Computed values

(Y, Ta) co-doped monoclinic ZrO$_{2}$ (P21/c) with 6.25% Y and 6.25% Ta on the cation sites, zero pressure, one Zr$_{28}$Y$_{2}$Ta$_{2}$O$_{64}$ SQS | HSE06 (remark: not checked against measurements) | one third of the trace of the optical dielectric tensor: 4.50
amorphous La2O3 on amorphous SiO2, mean line of the regular O atoms inside the amorphous SiO2 in a stack | PBEsol ΔSCF on HSE06 geometries (remark: one small model of the interface; includes this model's interface dipole) | oxygen 1s binding energy minus its average over the interior of the amorphous La$_{2}$O$_{3}$ layer: 3.84 eV
Si(110) surface with all other sites capped by H, band of the symmetric Si-Cl stretch of Cl bonded to Si (mixed with the Si-Si stretch of Si bonded to three Cl and Si; one mode per cell) at the reacting site after the step SiHCl3(g) → SiCl3* + H* (at two bonded surface atoms (bare Si and bare Si)), computational cell 1.3 nm² in area | r2SCAN+rVV10 (remark: not checked against measurements; this method's intensities are noisy on Si and Ge, and weak ones by twofold or more; the product may have lower forms) | integrated IR absorption intensity per cell, polarised along the surface normal: 39 km/mol
regular Al-O bond near the interface of orthorhombic Hf0.5Zr0.5O2(100) on amorphous Al2O3, 1.1 Å into the amorphous Al2O3 from interface 1, total charge 0, reaction: Al-O + H2 → Al-H + H-O | HISS (remark: one path at one site in one model; not checked against measurements) | ΔE$_{IS}$ vs. neutral site + H$_{2}$(g): 1.94 eV | energy of the transition state with respect to the neutral site plus free H$_{2}$: 2.64 eV | final-state energy, E$_{FS}$, with the bare neutral site and H$_{2}$ in the gas phase as the energy zero: 2.08 eV
In$_{3}$Rh$_{2}$Ti$_{3}$ (#189), r²SCAN geometry | r2SCAN with spin–orbit coupling | resistivity–mean free path product for transport along a, constant-λ approximation: 44.8 ×10⁻¹⁶ Ω m² | ρ₀λ product along c (constant mean free path approximation): 16.0 ×10⁻¹⁶ Ω m² | ρ×λ figure of merit (constant mean free path, from the isotropic average of the conductivity tensor): 28.0 ×10⁻¹⁶ Ω m²
gas-phase dissociative electron attachment e⁻ + SiMe2(NEtMe) → SiMe2 + NEtMe⁻ | ωB97M-V//ωB97X-D3(BJ) (remark: not checked against measurements) | thermochemical threshold at 0 K: 2.17 eV
bare Ru(0001), tetrakis(dimethylamido)hafnium adsorbed on a full inhibitor layer of benzotriazole (bound by benzotriazole → C6H5N3*; 1.9 per nm²), less one molecule per cell,, 1.57 nm² cell | rev-vdW-DF2//r2SCAN+rVV10 (remark: not checked against measurements) | molecular ΔE$_{ads}$ (negative for binding): -1.96 eV
a-In–Ga–Zn–O with cation ratio In:Ga:Zn = 3:2:1, O atom (bonded to 1 In, 2 Ga and 1 Zn; 3.74 Å from the defect) at an O vacancy holding two H (charge +2; as one H on metal and a hydroxyl; the missing O was bonded to 2 In and 1 Zn; nearest metals In at 1.9 Å, Zn at 2.3 Å, In at 2.6 Å, Ga at 2.9 Å and Ga at 3.3 Å) | HSE06 on r2SCAN geometries (remark: such values missed their lab check; a learned potential made the glass) | C_Q(¹⁷O): 3.66 MHz
bare TiN(100), reaction MoOCl4 → MoOCl3* + Cl* at a full inhibitor layer of acetylacetone (enol) (bound by Hacac → C5H7O2* + ½ H2; 3.4 per nm²), less one molecule per cell,, 1.78 nm² cell, gas at 10 Pa | transition-state theory on r2SCAN+rVV10 (remark: not checked against measurements; from a constrained structure, not a true saddle; its electronic state is in doubt; the product can fall back, so it assumes a further step that takes 1 s; with estimated vibrations) | log10 of the net rate per site in s⁻¹ at 250 °C, for this reaction in the absence of competing ones: 1.4 | log10 of the net rate per site in s⁻¹ at 400 °C, for this reaction in the absence of competing ones: 1.2 | log10 of the net rate per site in s⁻¹ at 550 °C, for this reaction in the absence of competing ones: 1.1
near-interface N-Si2 dangling bond in the Si$_{2}$N$_{2}$O/Si(001) system, 0.9 Å into the amorphous Si2N2O from interface 1, total charge +1, reaction: N-H + H in a bond of the channel → bare N + H2 | r2SCAN + transition-state theory with a kT/h prefactor (remark: one path at one site in one model; a route with other bond changes is lower; an end point may not be fully relaxed; more than one step, with one saddle converged; not checked against measurements) | log₁₀ of the forward reaction rate (s⁻¹) including zero-point energy at 125 °C: -7.4 | log₁₀ of the forward reaction rate (s⁻¹) including zero-point energy at 400 °C: 1.1 | decadic logarithm of the ZPVE-corrected rate constant of the reverse reaction in s⁻¹ at 125 °C: -2.2 | decadic logarithm of the ZPVE-corrected rate constant of the reverse reaction in s⁻¹ at 400 °C: 4.2
an isolated pair of neutral Co and Sb atoms, lowest electronic state found, relative to the separate atoms | scalar-relativistic ωB97M-V (remark: not checked against measurements) | interaction energy at a separation of 1.3 Å: 41.16 eV | interaction energy at a separation of 1.4 Å: 26.50 eV | interaction energy at a separation of 1.5 Å: 16.66 eV | interaction energy at a separation of 1.6 Å: 10.09 eV | interaction energy at a separation of 1.8 Å: 2.954 eV | interaction energy at a separation of 2 Å: 0.026 eV
an isolated pair of neutral Ar and Tl atoms, lowest electronic state found, relative to the separate atoms | scalar-relativistic CCSD(T) (remark: not checked against measurements; lacks spin-orbit coupling, which matters here) | interaction energy at a separation of 1.6 Å: 18.95 eV | interaction energy at a separation of 1.8 Å: 9.510 eV | interaction energy at a separation of 2 Å: 4.826 eV | interaction energy at a separation of 2.2 Å: 2.450 eV | interaction energy at a separation of 2.4 Å: 1.226 eV | interaction energy at a separation of 2.6 Å: 0.591 eV
reaction Ir(EtCp)* → Ir(cyclo[C(CHCH3)CHCHCHCH])* + H* on Ir(111) | harmonic transition-state theory on r2SCAN+rVV10//rev-vdW-DF2 (remark: the same calculation in rev-vdW-DF2 missed its lab check on barriers) | log10 k$_{f}$(200 °C) in s⁻¹: 5.3 | log10 k$_{f}$(300 °C) in s⁻¹: 6.6 | log10 k$_{f}$(400 °C) in s⁻¹: 7.5 | log10 k$_{b}$ (s⁻¹ per site, unit coverages) at 300 °C: 6.7
a-HfO$_{2}$ on a-Al$_{2}$O$_{3}$, Hf atom (bonded to 6 O at 1.97 to 2.49 Å; 3.8 Å from the defect's centre; 0.5 Å into the amorphous HfO2 from the interface) at an O vacancy (charge 0; 4.1 Å into the amorphous HfO2 from the interface) in a stack | PBEsol ΔSCF on HSE06 geometries (remark: atoms' shifts narrowly missed their lab check; one small model of the interface; the frozen core made Hf's shifts 21% too large in test molecules) | Hf 4f chemical shift relative to the same atom in the absence of the defect: -0.56 eV | initial-state term of ΔE$_{B}$(Hf 4f) relative to the same atom in the defect-free model: 0.02 eV | ΔE$_{B}$^final(Hf 4f), screening term only, vs. the same atom without the defect: -0.58 eV
hydroxylated monoclinic ZrO2(-111), with 2.3 terminal OH, 2.3 bridging OH and 2.3 H2O per nm², reaction O-H* + SiMe3(NMe2) → O-SiMe3* + HNMe2 (first ligand exchange), simulation box cross-sectional area: 1.33 nm2 | r2SCAN+rVV10 | zero-point energy correction to the activation barrier from the adsorbed state: 0.02 eV | zero-point energy of the transition state relative to that of the isolated reactants: 0.02 eV | zero-point energy correction to the adsorption energy before reaction: 0.00 eV | ZPE contribution to ΔE$_{rxn}$ (separated products relative to separated reactants): 0.02 eV
the gas-phase reaction Al(C2H5)I2 → Al(C2H5)I + I | r2SCAN+rVV10//PBE0-D3(BJ) (remark: not checked against measurements) | reaction enthalpy Δ$_{r}$H at T = 298 K: 331.8 kJ/mol
gas-phase dissociation B(NMe2)2 → B(NMe2) + NMe2 | CCSD(T)//ωB97X-D3(BJ) (remark: not checked against measurements) | BDE at 0 K: 3.22 eV
a-In–Ga–Zn–O with cation ratio In:Ga:Zn = 2:1:1, O atom (bonded to 3 In at 2.08 to 2.14 Å), defect-free quenched configuration #1 | r²SCAN (remark: such values missed their lab check; a learned potential made the glass) | C_Q(¹⁷O): 5.44 MHz | asymmetry parameter η of the electric field gradient tensor: 0.47
reaction Ru(dmbd)(CO)* → Ru(CO)* + dmbd* on Al-terminated RuAl(100), dmbd: 2,3-dimethylbutadiene | RPBE//rev-vdW-DF2 (remark: this method puts whole depositions too far uphill) | energy of reaction with all species adsorbed separately: 0.75 eV
electron-attachment-induced cleavage of vapor-phase AsH$_{3}$ into neutral AsH$_{2}$ and the atomic hydrogen anion | PBE0-D3(BJ)//ωB97X-D3(BJ) (remark: not checked against measurements) | thermochemical threshold at 0 K: 2.45 eV
near-interface interstitial H atom in the pseudomorphic Al$_{0.5}$Ga$_{0.5}$N-on-GaN(0001) stack, 2.4 Å into the Al0.5Ga0.5N from interface 1, the Ga face, (0001), of GaN against Al0.5Ga0.5N, bonded to 1 N at charge +1, bonded to 2 Al + 1 Ga at charge -1 | TASK (remark: one site in one model; one charge is only metastable; its depth differs with its charge; the same calculation in HSE06 missed its lab check) | defect transition level (+1/0) above E$_{V}$ of GaN: 3.35 eV
OH-covered Cu$_{2}$O(100) (5.6 bridging OH per nm²), a model for native Cu oxide, reaction Mo(MeCp)(CO)2(NO) → Mo(MeCp)(CO)(NO)* + CO (Mo(MeCp)(CO)2(NO) = dicarbonyl(methylcyclopentadienyl)(nitrosyl)molybdenum), 1.43 nm² surface unit cell, gas-phase pressure of 10 Pa | transition-state theory on r2SCAN+rVV10 (remark: this method missed its lab check on sticking probabilities; with estimated vibrations) | log10 of the net rate per site in s⁻¹ at 150 °C, for this reaction in the absence of competing ones: -8.1 | log10 of the net rate per site in s⁻¹ at 250 °C, for this reaction in the absence of competing ones: -7.0 | log10 of the net rate per site in s⁻¹ at 350 °C, for this reaction in the absence of competing ones: -6.1 | log10 of the net rate per site in s⁻¹ at 450 °C, for this reaction in the absence of competing ones: -5.5
an α-In2Se3-type monolayer of Ga2S3, at +1% biaxial strain, uniform polarization reversal at fixed lattice | PBEsol in Quantum ESPRESSO on VASP's geometries (remark: not checked against measurements) | switching barrier: 113.41 meV per 5-atom cell
antipolar o-Hf$_{0.5}$Zr$_{0.5}$O$_{2}$ (010) film (Pbca, freestanding, 4 cation layers thick), indexed with a = 10.0 Å, b = 5.2 Å, c = 5.1 Å, alternating Hf/Zr layers, no adsorbates | r2SCAN+rVV10 (remark: not checked against measurements) | mean cation–anion bond length in cation layer 1 (numbered from the surface, average of the two faces): 2.056 angstrom | mean cation–anion bond length in cation layer 2 (numbered from the surface, average of the two faces): 2.129 angstrom